Simulation summary

initially bare Cu(111), then modified (added S: 1.5 per nm²), recoil ejection of CuS from the surface, kick along the outward normal to the group CuS as a whole with ligands that it shared with its neighbours, which has 9 Cu-Cu and 2 S-Cu bonds to the surface and whose Cu lies 1.60 Å below the highest atom, 0.66 nm² cell at 0 K, one trajectory after a recoil of 9.019 eV / r2SCAN molecular dynamics / vertical displacement of CuS at 13.61 fs 0.570 Å / vertical displacement of CuS at 26.54 fs 1.06 Å / vertical displacement of CuS at 39.99 fs 1.53 Å / vertical displacement of CuS at 57.45 fs 2.06 Å / vertical displacement of CuS at 74.33 fs 2.52 Å / vertical displacement of CuS at 95.02 fs 3.00 Å